DFT results

Be4AlO4N [R-3m], temperature: 2400 by PET-MAD, by classical dynamics -> average coefficient of linear thermal expansion between 300 K and 2400 K from MD simulations using a universal machine-learning potential 13.5 ppm/°C